{"formula": "initially bare Al(111), after adsorbing 10.9 H per nm²", "case": "reaction H(g) → H(surface), 0.83 nm² cell", "xc": "rev-vdW-DF2//r2SCAN+rVV10", "remark": "r2SCAN+rVV10 missed its lab check; a rebuilt layer, which a real surface needn't reach", "mean energy of reaction for building up this coverage from zero [eV]": -2.34}
{"formula": "AlCTa₂ MAX phase", "xc": "r2SCAN with spin–orbit coupling + Boltzmann transport", "remark": "the same calculation in r2SCAN missed its lab check", "ρa(673 K), phonon-limited [μΩ·cm]": 29.3, "ρph along the c axis at 673 K [μΩ·cm]": 203, "direction-averaged phonon-limited resistivity at 673 K [μΩ·cm]": 40.9}
{"formula": "carbon replacing one host atom in the outermost plane of the molybdenum (110) surface", "case": "carbon relaxes away from the ideal site", "xc": "r2SCAN+rVV10 on rescaled rev-vdW-DF2 geometries", "remark": "the same calculation in rev-vdW-DF2 missed its lab check on pure metals", "ΔEf(C_Mo) vs. CH₄(g) − 2 H₂(g) and solid Mo [eV]": 2.48, "E_seg (vs. equivalent site 4.4 Å deep, negative when this site is preferred) [eV]": -1.64}
{"formula": "reduced-density amorphous InGaZnO₄ (ρ = 4.75 g cm⁻³)", "case": "O atom (bonded to 2 In, 1 Ga and 1 Zn; 2.70 Å from the defect) at an O vacancy holding one H (charge -1; as H on metal; the missing O was bonded to 1 In and 2 Ga; nearest metals Ga at 1.6 Å, Ga at 1.8 Å, In at 2.3 Å, Zn at 3.2 Å and Zn at 3.2 Å)", "xc": "HSE06 on r2SCAN geometries", "remark": "such values missed their lab check; a learned potential made the glass; metals trap two of the electrons, and in HSE06 such forms are almost never as stable as charge +1", "NQCC C_Q for ¹⁷O [MHz]": 4.13}
{"formula": "oxygen interstitial (O_i) in amorphous In-Zn oxide with In:Zn = 5:1", "case": "site of a peroxide dumbbell at defect charge 0, one O lying 1.95 Å from Zn and 2.36 Å from In, its partner 2.12 Å from Zn and 2.15 Å from In", "xc": "DD-PBE0", "remark": "a learned potential made the glass; not checked against measurements, and a related check on crystals missed; one site in one model", "(0/-2) CTL below the CBM [eV]": 0.58, "(0/-2) CTL above the VBM [eV]": 1.96}
{"formula": "amorphous Si3N4 with 4.3 NH2 and 4.3 NH per nm²", "case": "reaction N-H* + Ru(dmpd)2 → N-Ru(dmpd)* + Hdmpd (Ru(dmpd)2 = bis(2,4-dimethylpentadienyl)ruthenium) at a full inhibitor layer of acetic acid (bound by AcOH + NH2* → C2H3O2* + NH3; 4.3 per nm²), less one molecule per cell,, 1.16 nm² cell, gas at 10 Pa", "xc": "transition-state theory on optB88-vdW//r2SCAN+rVV10", "remark": "not checked against measurements; a spectator ligand has slipped on or left its metal; its edge-sharing tetrahedra may be unusually reactive; one patch of a glass that a learned potential made; the slab has a lower form; with estimated vibrations", "Arrhenius activation energy Ea with the adsorbed state as initial state, T = 250 °C [eV]": 2.88, "log10 of the surface reaction rate constant relative to the adsorbed state, k in s⁻¹, T = 250 °C": -14.9, "log10 of the back-reaction rate constant in s⁻¹ at 250 °C": 3.2, "log10 of the probability of reaction per gas-surface collision at 250 °C": -24.5}
{"formula": "AlRu", "sg": "Pm3̄m, No. 221", "case": "freestanding 1.94 nm (100) film, 13 atomic layers, Al-terminated on both sides, T = 300 K, transport along [011]", "xc": "PBEsol + non-self-consistent spin-orbit coupling on rescaled r2SCAN geometries", "remark": "not checked against measurements", "Sharvin conductance per unit width with EF shifted by -0.2 eV [G₀/nm]": 30.5, "Sharvin conductance per unit width with EF shifted by -0.1 eV [G₀/nm]": 28.1, "Sharvin conductance per unit width with EF shifted by +0.1 eV [G₀/nm]": 22.6, "Sharvin conductance per unit width with EF shifted by +0.2 eV [G₀/nm]": 19.4}
{"formula": "H/Si(110) surface, H-covered everywhere but the reaction site", "case": "reaction SiH3* → SiH* + H2(g) (elimination from an adsorbed fragment; the group's H leaves with one of its own H atoms) at two bonded surface atoms (Si-SiH3 and Si-H), 1.25 nm² surface cell", "xc": "r2SCAN+rVV10", "remark": "the saddle covers only part of the step", "d(H–H) at the TS (bond formed) [Å]": 1.08, "R(Si-H) in the transition-state geometry, shorter of the two bonds broken [Å]": 1.55, "transition-state interatomic distance of the Si–H bond broken in the reaction, larger of two values [Å]": 1.65, "lower bound on the imaginary vibrational wavenumber of the transition state [cm⁻¹]": 901}
{"formula": "A15 GaNb₃", "case": "after r2SCAN structural relaxation", "xc": "r2SCAN with spin–orbit coupling", "remark": "the lattice has imaginary phonons at 295 K in one or more functionals", "average Fermi velocity [×10⁵ m/s]": 3.18}
{"formula": "gas-phase silyl group transfer between Ti(CH₃)Cl₃ and SiH₄ producing Ti(SiH₃)Cl₃ and CH₄", "xc": "PW6B95-D3(BJ)//ωB97X-D3(BJ)", "remark": "not checked against measurements", "enthalpy of reaction at 298 K [kJ/mol]": -6.1}
{"formula": "asymmetric 54.0° grain boundary (-2 -11 8)/(-4 -1 2) (Σ63) in fluorite CoSi2", "xc": "DFT (r2SCAN)", "remark": "not checked against measurements; may depend on the cell's size", "grain boundary formation energy [J/m2]": 1.37}
{"formula": "the reaction Rh(CH3C(O)CC(CH3)O)(CO)2* → Rh(CO)2* + CH3C(O)CC(CH3)O* on Al/Rh-terminated RhAl(110)", "xc": "r2SCAN+rVV10//rev-vdW-DF2", "remark": "this method puts whole depositions too far uphill", "ΔrE for separately adsorbed species [eV]": -0.61}
{"formula": "near-interface O vacancy in Al₂O₃/4H-SiC(0001)", "case": "4.3 Å into the amorphous Al2O3 from interface 2, the C face, (000-1), of 4H-SiC against Al2O3, at a site bonded to 3 Al, Fermi level at the VBM of 4H-SiC, against O2 molecules", "xc": "HISS", "remark": "one site in one model; not checked against measurements", "defect formation energy in charge state +1 [eV]": 4.09, "defect formation energy in charge state 0 [eV]": 5.98}
{"formula": "SiI3 adsorbed on Co/Si-terminated CoSi(100) precovered with 7.7 O per nm²", "case": "1.17 nm² cell", "xc": "rev-vdW-DF2", "remark": "the surface itself rearranges; the layer rearranges into a lower form than its reference; the layer has a lower arrangement that the search missed", "Bader charge on the adsorbate (net) [e]": 0.15, "change in surface work function after adsorption [eV]": 0.00, "ω_max of the adsorbate (harmonic) [cm⁻¹]": 427}
{"formula": "clean Ru(0001) surface", "case": "C atom (bonded to H and 2 C, and to Ru of the surface; one of 5 alike) of intact adsorbed benzaldehyde, coverage 0.99 × 10¹⁴ cm⁻²", "xc": "RPBE ΔSCF on r2SCAN+rVV10 geometries", "remark": "its lab check passed, but had no case like this", "C 1s binding energy (referenced to the Fermi level, calibrated to one measured line) [eV]": 284.32}
{"formula": "Zr", "sg": "P6₃/mmc, No. 194", "case": "interstitial Co diffusion", "xc": "optB86b-vdW on r2SCAN geometries", "remark": "not checked against measurements; a lower path may be missing; activation energies built on it missed their lab check", "activation energy for migration in the [001] direction [eV]": 0.36, "activation energy for migration in three dimensions [eV]": 0.36}
{"formula": "gaseous MoO2⁻", "case": "quartet, anion of: molybdenum dioxide", "xc": "ωB97X-D3(BJ)", "zero point energy (ZPE) [eV]": 0.130}
{"formula": "PF₃ on Pt(111)", "case": "surface cell area 1.29 nm²", "xc": "harmonic free energies on rev-vdW-DF2", "remark": "rough, and ignores reactions", "θeq(200 °C, 10 Pa PF₃) [per nm²]": 3.9, "θeq(300 °C, 10 Pa PF₃) [per nm²]": 3.1, "θeq(400 °C, 10 Pa PF₃) [per nm²]": 0.0}
{"formula": "cassiterite (O₂Sn)", "case": "substitutional As on the O site", "xc": "hybrid DFT (HSE06)", "remark": "an unsure finite-size correction; the host's gap may be too narrow; not checked against measurements", "(+5/+3) CTL below the CBM [eV]": 0.93}
{"formula": "a-HfO₂ slab with 6.7 surface OH per nm²", "case": "full inhibitor layer of acetylacetone (enol) (bound by Hacac + OH* → C5H7O2* + H2O), 1.19 nm² supercell, coverage of 3.3 molecules/nm²", "xc": "HSE06-D3(BJ)//r2SCAN+rVV10", "remark": "r2SCAN+rVV10 missed its lab check on layers' densities and losses; one patch of a glass that a learned potential made", "total reaction energy of the layer divided by its number of molecules [eV]": -0.60, "adsorption reaction energy of the weakest-bound molecule in the layer (negative = exothermic) [eV]": -0.35}
{"formula": "antiparallel BL HfSe₂ in the AbC AcB → AbC BaC sliding transition", "case": "vertical pressure Pz = 4 GPa, site labels in bottom-up order, uppercase anions", "xc": "DFT-LDA", "remark": "not checked against measurements", "energy per unit length of a shear soliton (FK model) [eV/nm]": 1.072, "energy per unit length of a tensile strain soliton (FK model) [eV/nm]": 1.681, "width of a tensile domain wall in the Frenkel–Kontorova model [nm]": 4.20}
{"formula": "Ruddlesden-Popper Ba4Hf3O10", "case": "stress-free, space group I4/mmm, the ideal Ruddlesden-Popper cell's axes a ≤ b", "xc": "r2SCAN+rVV10", "remark": "this method missed its lab check", "soft TO mode frequency for E ∥ a [cm⁻¹]": 114, "soft phonon frequency for polarization along b [cm⁻¹]": 114, "soft-mode wavenumber along c [cm⁻¹]": 126, "soft-mode fraction of the ionic dielectric constant along a": 0.17, "relative contribution of the soft mode to the lattice dielectric constant along b": 0.17, "relative contribution of the soft mode to the lattice dielectric constant along c": 0.29}
{"formula": "Ag_6 on clean TiC(100)", "case": "no reaction with the surface", "xc": "r2SCAN+rVV10", "remark": "this method missed its lab check", "energy of the heaped or upright form less the flat-lying form [eV]": -0.23}
{"formula": "B2 AuCd", "sg": "Pm3̄m, No. 221", "case": "after r2SCAN structural relaxation", "xc": "LAK", "remark": "the lattice has imaginary phonons at 295 K in one or more functionals", "average Fermi velocity [×10⁵ m/s]": 16.0}
{"formula": "Cl–H bond scission in HCl* to give Cl* and H* on Si-terminated tetragonal MoSi₂(112) in the presence of 9.7 preadsorbed F per nm²", "case": "surface cell area 1.24 nm²", "xc": "harmonic transition-state theory on r2SCAN+rVV10//rev-vdW-DF2", "remark": "the same calculation in rev-vdW-DF2 missed its lab check on clean surfaces' barriers; the surface itself rearranges; may include a further rebuilding of the surface", "log10(k1/s⁻¹), forward step, T = 200 °C": 6.4, "log10(k1/s⁻¹), forward step, T = 300 °C": 7.3, "log10(k1/s⁻¹), forward step, T = 400 °C": 7.9}
{"formula": "aqueous-phase scission of the silicon–oxygen bond in Si(OSiH₃)(OH)₂-OSiH₃ (a molecular model for SiO₂) by NH₃", "case": "3 added explicit waters, c(etchant) = 1 mol/L, along the associative path", "xc": "r2SCAN-D4/SMD//B3LYP-D4", "remark": "this method missed its lab check", "ΔG(separated reactants → adduct IM3) at 25 °C [kJ/mol]": 98.5, "G_rel of the 4th TS (Si–O bond-breaking step, 25 °C, separated reactants as reference) [kJ/mol]": 107.3, "product-complex free energy at 25 °C, referenced to the free reactants [kJ/mol]": 51.7}
{"formula": "clean W(110) surface", "case": "reaction RuCpEt(CO)2 → Ru(C5H5)Et(CO)* + CO* (RuCpEt(CO)2 = dicarbonyl(cyclopentadienyl)(ethyl)ruthenium), supercell area 1.13 nm², p_gas = 10 Pa", "xc": "transition-state theory on r2SCAN+rVV10", "remark": "this method missed its lab check on sticking probabilities; a higher saddle may lie on the way; an unconfirmed saddle; with estimated vibrations", "log10 of the forward prefactor in s⁻¹ at 250 °C, with the adsorbed state as the initial state": 14.1, "log10 of the surface reaction rate constant relative to the adsorbed state, k in s⁻¹, T = 250 °C": 11.9}
{"formula": "amorphous InGa₃Zn₂O₈ capped with amorphous Al₂O₃", "case": "O atom (bonded to 1 H at 0.99 Å, 1 Ga at 1.96 Å, 1 Zn at 2.24 Å and 1 In at 2.47 Å; bonded to the added H; 4.0 Å into the amorphous InGa3Zn2O8 from the interface) at W on Ga's site with added H (charge +4; 2.8 Å into the amorphous InGa3Zn2O8 from the interface) in a stack", "xc": "PBEsol ΔSCF on HSE06 geometries", "remark": "atoms' shifts narrowly missed their lab check; one small model of the interface; includes a wider rearrangement of the stack; a lower structure may be missing", "O 1s CLS vs. the same atom with the defect absent [eV]": 2.00, "initial-state part of the defect-induced O 1s BE shift (same atom, with vs. without the defect) [eV]": 1.47, "final-state contribution to the O 1s core-level shift relative to the same atom without the defect [eV]": 0.53}
{"formula": "aqueous conversion of C2H8O7P2 (singlet, closed by a hydrogen bond from an acidic OH to another of its oxygens, protonated at alcohol O and phosphoryl O ×4) to C2H8O7P2 (singlet, protonated at alcohol O and phosphoryl O ×4)", "case": "ligand, in any protonation state: 1-hydroxyethane-1,1-diphosphonate", "xc": "r2SCAN-D4/SMD//B3LYP-D4 with no outer waters", "remark": "not checked against measurements", "standard Gibbs energy change at 25 °C [kJ/mol]": 8.7}
{"formula": "formation of the TaF₅⁻ product ion from gas-phase TaF₅(AsH₃)⁻ by AsH₃ loss", "xc": "ωB97M-V//ωB97X-D3(BJ)", "remark": "not checked against measurements", "ΔE_diss(0 K) [eV]": 0.15}
{"formula": "polar Pca2₁ ZrO₂ containing Ca on 3.12% of cation sites together with compensating O-site vacancies on 1.56% of O sites", "case": "film orientation (001), biaxial strain +2%, one Zr₃₁CaO₆₃ SQS, switching path: uniform, via Pbcm, oxygen through the cation planes", "xc": "r2SCAN+rVV10", "remark": "not checked against measurements", "ΔEsw (switching barrier) [meV per formula unit]": 137.8, "energy difference between the reversed and initial states at fixed dopant positions [meV per formula unit]": 0.0, "Psp (half the switching charge along c) [μC cm⁻²]": 68.3}
{"formula": "the gas-phase reaction InMe2Cl + H2O → InMeCl(OH) + CH4", "xc": "transition-state theory on ωB97M(2)//PBE0-D3(BJ)", "remark": "not checked against measurements; the barrier from the reactants' complex may be much higher", "log10 of the rate per molecule in s⁻¹ at a co-reactant partial pressure of 100 Pa and 200 °C": -3.9, "log10 of the rate per molecule in s⁻¹ at a co-reactant partial pressure of 100 Pa and 300 °C": -2.7, "log10 of the rate per molecule in s⁻¹ at a co-reactant partial pressure of 100 Pa and 400 °C": -1.8}